Calculated properties

rVV10 run on KBeSb (space group P63/mmc) finished: mean atomic volume = 27.6 A^3/atom
r2SCAN-L run on ScNiCuZn (space group F4̄3m) finished: mean atomic volume = 14.1 A^3/atom
HSE06 run on TiMo₂Si₂C₅ (space group R3m), -1% equibiaxial strain in (0001) finished: mean atomic volume = 11.5 A^3/atom
rVV10 run on TlTeH (space group P-1), +1.6% biaxial strain in the (100) plane finished: mean atomic volume = 30.4 A^3/atom
r2SCAN+D3(BJ) run on YLuTa2O8 (space group C2) finished: mean atomic volume = 11.9 A^3/atom
r2SCAN run on SrAl₂S₄ (space group I422) finished: mean atomic volume = 23.6 A^3/atom
HSE06 run on CdSnTe₂ (space group R3̄m) finished: mean atomic volume = 30.0 A^3/atom
LDA run on CsMgSb (space group P4/nmm) finished: mean atomic volume = 33.4 A^3/atom
HSEsol run on NiSbTe (space group Pmn2₁) finished: mean atomic volume = 21.0 A^3/atom
r2SCAN run on SnGe₇ (space group P4̄m2) finished: mean atomic volume = 24.3 A^3/atom
LDA run on HgGeS (space group P3m1), +1.2% equibiaxial strain in (0001) (remark: doubtful: it relaxed to a cell whose proportions differ from the given one's by over 8%) finished: mean atomic volume = 22.1 A^3/atom
r2SCAN run on TiPtNiZn (space group I4̄m2), [100] axis strained uniaxially by -2.25% finished: mean atomic volume = 13.5 A^3/atom